When one Xe atom in a-SiN:H ([H] = 20 at.%, cell composition Si44N62H26) (in the transition state at the diffusion bottleneck of one model cell, within a ring of 9 silicon and 9 nitrogen atoms, centred 1.68 Å from the nearest atom of the undistorted glass, with a closest contact of 2.42 Å between Xe and H) is calculated with r2SCAN+rVV10 (remark: the glass is a bond-switching model), the highest harmonic frequency from the guest-only partial Hessian is 160 cm^-1 and the rigid-host harmonic frequency ω of guest mode 2 (in descending order of frequency) is 130 cm^-1.
We ran r2SCAN-D4/SMD//B3LYP-D4 on HCl-mediated Ge–Si bond scission in the SiGe model cluster GeH2(SiH3)-SiH3 in water (3 additional explicit water molecules, 1 M preassociated etchant, direct pathway without adduct formation) (remark: this method missed its lab check) and found that its complexation free energy at 25 °C (reactant complex minus separated reactants) is 31.2 kJ mol⁻¹, its activation free energy with respect to the isolated reactants at 25 °C (Ge–Si scission with Ge–Cl formation and H transfer) is 154.5 kJ mol⁻¹ and its free energy of the product complex with respect to the isolated reactants at 25 °C is 19.7 kJ mol⁻¹.
When MoO2Cl2(a) → MoO2Cl(a) + Cl(a) on the Mo(321) surface with a preadsorbed hydrogen density of 10.8 atoms/nm² (A = 1.11 nm²) is calculated with harmonic transition-state theory on rev-vdW-DF2 (remark: this method missed its lab check on clean surfaces' barriers; the layer rearranges into a higher form than its reference, and a lower one may exist; may be too fast, as any rise to the separated fragments isn't counted), the common logarithm of the reaction probability per surface collision from the gas phase at 300 °C, layer blocking not included is 0.0.
We ran PBEsol on r2SCAN+rVV10 geometries on a free-standing (011) film of 4 cation layers cut from polar orthorhombic (Pca21) Hf0.5Zr0.5O2 (polar axis c, Hf and Zr in alternate planes, bare) (remark: not checked against measurements) and found that its ΔE_bulk of the parent phase relative to the m-phase (P21/c) is 55.2 meV per cation.
We ran r2SCAN-D4//ωB97X-D3(BJ) on gaseous AsMe2 (name: dimethylarsenic) (remark: not checked against measurements) and found that its IE_v is 8.09 eV, its vertical first electron affinity is 0.47 eV, its EA_adiab is 0.57 eV and its vertical detachment energy (VDE) of the anion is 0.57 eV.
We ran r2SCAN+rVV10 on the reaction [C5H9O2]* + Ru(tmm)(CO)3 → [C5H9O2]Ru(tmm)(CO)2* + CO (Ru(tmm)(CO)3 = tricarbonyl(trimethylenemethane)ruthenium) at a full inhibitor layer of pivalic acid (bound by tBuCOOH → C5H9O2* + ½ H2; 3.8 per nm²), less one molecule per cell, on pristine Ru(0001) (supercell area of 1.57 nm²) (remark: not checked against measurements; the separated products may be too high) and found that its E(separated products) − E(separated reactants) is 0.71 eV.
We ran scalar-relativistic CCSD(T) on a two-atom system of uncharged Si and Pd in free space (lowest-lying state found, classical elastic scattering, repulsive part of the interaction, vs. relative kinetic energy) (remark: not checked against measurements) and found that its elastic momentum-transfer cross section Q_m at 100 eV is 3.60 Å².
When the product-side complex in the gas-phase protolytic ligand exchange Rh(CH2CHCH2)3 + HI → Rh(CH2CHCH2)2I + CH3CHCH2 (S = 0) is calculated with PBE0-D3(BJ)//ωB97X-D3(BJ) (remark: not checked against measurements), the enthalpy relative to the separated reactants at 298 K is -135.3 kJ mol⁻¹.
When gaseous SbF2Cl⁻ (doublet, anion of: chlorodifluoroantimony) is calculated with ωB97X-D3(BJ), the charge on the Sb atom from Hirshfeld population analysis (HPA) is 0.22 e, the minimum Hirshfeld charge on a single F atom is -0.40 e, the max. Hirshfeld charge on one F atom is -0.30 e, the charge on the Cl atom from Hirshfeld population analysis (HPA) is -0.52 e, the Hirshfeld spin density on Sb is 0.85 and the Hirshfeld ρ_s per F atom is 0.05.
When Co at the Σ5 (001) twist grain boundary in fcc Rh (substituting for Rh, 1.38 solute atoms per nm²) is calculated with r2SCAN + Landauer transport (remark: this method missed its lab check on pure metals' clean boundaries; what a magnetic solute adds depends strongly on the functional; may not be converged), the specific resistance, ↑ spin channel only is 0.887 fΩ m² and the AR_↓ is 0.843 fΩ m².
When an unsupported (100) nanosheet comprising 6 cationic layers of orthorhombic Pca21-HfO2 (unpassivated film, in-plane lattice biaxially strained by +3%, c is the polar axis) is calculated with r2SCAN+rVV10 (remark: not checked against measurements; it may have no barrier to the lower form; only metastable), the average Bader charge on the cations of cation plane 1, counting inwards from the surface (mean of the two sides) is 2.59 e, the average Bader charge on the cations of cation plane 2, counting inwards from the surface (mean of the two sides) is 2.64 e and the average Bader charge on the cations of cation plane 3, counting inwards from the surface (mean of the two sides) is 2.67 e.
When inward migration of oxygen at the Al/Rh-terminated (110) surface of RhAl (5.3 at./nm² of adsorbed O (4 per simulation cell), weakest-bound atom migrating from the shallower (≤ 2.15 Å) to the deeper (2.15–4.3 Å) subsurface region, most stable site in each, others as surface spectators) is calculated with RPBE + harmonic transition-state theory on rescaled rev-vdW-DF2 geometries and vibrations (remark: not checked against measurements), the common logarithm of the first-order rate constant (s⁻¹) at 200 °C is -2.4, the common logarithm of the first-order rate constant (s⁻¹) at 300 °C is 0.3 and the common logarithm of the first-order rate constant (s⁻¹) at 400 °C is 2.1.